We ran PBEsol ΔSCF on r²SCAN+rVV10 geometries on a surface Zn atom (bonded to 4 O; 1.2 Å below the adsorbate-free surface's top heavy atom; one of 5 alike) beside reacted SiHMe3 (split into C3H9Si (on O) and H (on Zn)) on hydroxylated wurtzite ZnO(0001) with a bridging OH density of 5.6 × 10¹⁴ cm⁻² (coverage 0.92 per nm²) (remark: its lab check passed, but had no case like this; the slab has an unscreened polarization field; the slab's own field lowers the top's lines by roughly 0.2 eV against the substrate's; other products may be lower) and found that its Zn 2p3/2 binding energy shift relative to the substrate peak is 0.49 eV.